Simulation summary

When the gas-phase reaction MoO2Br2 + Si(OH)(NH2)3 → MoO2(OSi(NH2)3)Br + HBr (second reactant: a molecular model of a silanol on nitride; surface modeled: silicon nitride) is calculated with ωB97M-V//ωB97X-D3(BJ) (remark: another of the model's groups binds in the highest saddle, which may lie too low), the Eckart tunneling factor at the highest transition state (100 °C) is 1, the Eckart tunneling factor at the highest transition state (200 °C) is 1, the Eckart tunneling factor at the highest transition state (300 °C) is 1 and the Eckart tunneling factor at the highest transition state (400 °C) is 1.

We ran RPBE//rev-vdW-DF2 on N(CH₃)₂ on the Si-terminated (110) surface of Mo₅Si₃ (remark: the same calculation in rev-vdW-DF2 missed its lab check) and found that its formation energy (against CH4(g), NH3(g) and H2(g)) is 1.82 eV.

We ran PBEsol + Landauer transport on B solute at the bcc W Σ7 (321)[1̄11] STGB (interstitial solute, N/A = 5.32 nm⁻²) (remark: the same calculation in r2SCAN missed its lab check on pure metals' clean boundaries; the solute changed the boundary's structure; may not be converged) and found that its specific resistance added to the clean boundary's is 0.3 fΩ m², its specific resistance is 1.40 fΩ m², its mean electron reflection probability is 56.2 % and its Landauer conductance per area is 0.4009 ×10¹⁵ S/m².

When HCN adsorbed on Sc/Si-terminated ScSi(010) (axes c < a < b) is calculated with detailed balance with unit sticking on RPBE//rev-vdW-DF2 (remark: the same calculation in rev-vdW-DF2 missed its lab check on binding energies), the log10 of the desorption rate constant in s⁻¹ (200 °C) is 3.1, the log10 of the desorption rate constant in s⁻¹ (300 °C) is 5.4 and the log10 of the desorption rate constant in s⁻¹ (400 °C) is 7.0.

We ran r²SCAN + T-matrix and Boltzmann transport on Sb(Si) in 4H-SiC in No. 186 (4H phase, 1×10²⁰ cm⁻³ defects on Si h sites, charge state +1, without free-carrier scattering, orientationally averaged) (remark: this method missed its lab check on dopants that give free carriers; the defect's scattering is probably a little low) and found that its lattice thermal conductivity at 300 K (free paths limited by boundaries to 20 nm) is 25.6 W/(m K), its lattice thermal conductivity at 300 K (free paths limited by boundaries to 100 nm) is 54.0 W/(m K) and its lattice thermal conductivity at 300 K (free paths limited by boundaries to 1000 nm) is 87.2 W/(m K).

When a single gas-phase pair of neutral Zr and Bi atoms (best candidate found for the electronic ground state) is calculated with scalar-relativistic r²SCAN, the highest occupied orbital energy (0.8 Å apart) is -3.71 eV, the highest occupied orbital energy (0.9 Å apart) is -3.62 eV, the highest occupied orbital energy (1 Å apart) is -3.58 eV, the highest occupied orbital energy (1.1 Å apart) is -3.42 eV, the highest occupied orbital energy (1.2 Å apart) is -3.64 eV and the highest occupied orbital energy (1.3 Å apart) is -4.11 eV.

We ran ωB97X-D3(BJ) on gaseous Mo(CO)3(CNMe)⁻ (doublet, anion of: tricarbonyl(methyl isocyanide)molybdenum) and found that its shortest Mo-C distance (center to ligand) is 1.911 Å, its longest Mo-C distance (center to ligand) is 2.072 Å, its smallest C-Mo-C angle is 86 degrees and its largest C-Mo-C angle is 168 degrees.

When the etch step *MoF4 + *F → MoF5(g) (the Mo is an adatom, and takes F from the terrace) on Mo(110) with 3.6×10¹⁴ cm⁻² F adsorbed on the terrace (A = 1.12 nm² per surface cell) is calculated with transition-state theory on r²SCAN+rVV10 (remark: not checked against measurements; a higher saddle may lie on the way; the products lie above the transition state), the log10 of the rate constant of crossing the barrier in s⁻¹ (25 °C) is -3.7, the log10 of the rate constant of crossing the barrier in s⁻¹ (250 °C) is 3.2 and the log10 of the rate constant of crossing the barrier in s⁻¹ (600 °C) is 6.9.